First-principles data

Calculations on a substitutional In impurity at the Pt site in L12-ordered Fe₃Pt (sublattice concentration 1/8) with PBEsol+DMFT yield a largest local d moment surviving at long times in the paramagnet of 1.922 Bohr magnetons and a largest instantaneous d-shell magnetic moment of 2.452 Bohr magnetons.
Calculations on a substitutional Ag impurity at the Cu site in CuTi₂Te₄ in No. 141 (sublattice concentration 1/4) with PBEsol+DMFT yield a largest local d moment surviving at long times in the paramagnet of 0.375 Bohr magnetons and a largest instantaneous d-shell magnetic moment of 1.582 Bohr magnetons.
Calculations on ScRh₃ in No. 221 with PBEsol+DMFT yield a largest local d moment surviving at long times in the paramagnet of 0.082 Bohr magnetons, a largest instantaneous d-shell magnetic moment of 1.238 Bohr magnetons and a ratio of the quasiparticle effective mass to the band mass of 1.157.
With PBEsol+DMFT, we obtain for Nb2MoCo in Fm-3m a largest local d moment surviving at long times in the paramagnet of 0.639 Bohr magnetons, a largest instantaneous d-shell magnetic moment of 1.732 Bohr magnetons and a ratio of the quasiparticle effective mass to the band mass of 1.718.
Calculations on the (010) surface of MnRhP in Pnma (5.4 Å film) with PBEsol+DMFT yield a largest local d moment surviving at long times in the paramagnet of 3.591 Bohr magnetons and a largest instantaneous d-shell magnetic moment of 3.726 Bohr magnetons.
With PBEsol+DMFT, we obtain for Cr₄GeC₂As in No. 187 a largest local d moment surviving at long times in the paramagnet of 0.474 Bohr magnetons, a largest instantaneous d-shell magnetic moment of 1.975 Bohr magnetons and a ratio of the quasiparticle effective mass to the band mass of 1.487.
Calculations on a substitutional Nb impurity at the Zr site in Zr₂V₃Mn in No. 166 (sublattice concentration 1/8) with PBEsol+DMFT yield a largest local d moment surviving at long times in the paramagnet of 0.287 Bohr magnetons and a largest instantaneous d-shell magnetic moment of 2.012 Bohr magnetons.
With PBEsol+DMFT, we obtain for a neutral Ti monovacancy (site 1 of 2) in Cr₂Ti₂NbN₅ in No. 107 (50-site supercell) (remark: not the ground state) a largest local d moment surviving at long times in the paramagnet of 2.748 Bohr magnetons and a largest instantaneous d-shell magnetic moment of 3.016 Bohr magnetons.
Calculations on a substitutional Cl impurity at the Se site in NbMoS₃Se in No. 1 (sublattice concentration 1/6) with PBEsol+DMFT yield a largest local d moment surviving at long times in the paramagnet of 0.172 Bohr magnetons and a largest instantaneous d-shell magnetic moment of 1.759 Bohr magnetons.
With PBEsol+DMFT, we obtain for a neutral Ta monovacancy in NiTaO₄ in No. 109 (36-site supercell) a largest local d moment surviving at long times in the paramagnet of 0.712 Bohr magnetons and a largest instantaneous d-shell magnetic moment of 1.371 Bohr magnetons.
Calculations on CoCuIn₂ in No. 123 with PBEsol+DMFT yield a largest local d moment surviving at long times in the paramagnet of 0.485 Bohr magnetons and a largest instantaneous d-shell magnetic moment of 1.410 Bohr magnetons.
With PBEsol+DMFT, we obtain for Fe3Al in P4/mmm a largest local d moment surviving at long times in the paramagnet of 2.066 Bohr magnetons and a largest instantaneous d-shell magnetic moment of 2.457 Bohr magnetons.